DFT results

crystal, space group, method, intraband plasma frequency [eV], root-mean-square Fermi velocity [×10⁵ m/s], interconnect figure of merit ρλ [×10⁻¹⁶ Ω m²], lowest free-carrier plasma energy [eV], maximum plasma frequency [eV], ρ × λ (best axis) [×10⁻¹⁶ Ω m²]
tetragonal Ru2YAs2, #139, DFT-r2SCAN, 4.06, 4.99, 17.4, 3.27, 5.29, 11.2
hexagonal Co6YAs4, #187, DFT-r2SCAN, 1.55, 1.71, 39.5, 0.97, 2.30, 18.9
CaY3Au4, R-3m, DFT-r2SCAN, 4.94, 6.26, 13.3, 4.64, 5.09, 12.6
orthorhombic CrGe, #38, DFT-r2SCAN, 1.85, 1.89, 33.8, 1.31, 2.12, 27.3
orthorhombic ScGe, #62, DFT-r2SCAN, 3.74, 4.94, 17.6, 2.08, 5.50, 8.14
tetragonal Rh5Zr4Y, #123, DFT-r2SCAN, 4.70, 4.57, 10.7, 2.77, 5.41, 8.25
monoclinic Pt8DyP2, #12, DFT-r2SCAN, 3.61, 4.44, 18.8, 3.11, 3.94, 16.7
orthorhombic Mo2Nb2Ta, #63, DFT-r2SCAN, 6.75, 6.21, 7.41, 5.75, 7.58, 6.00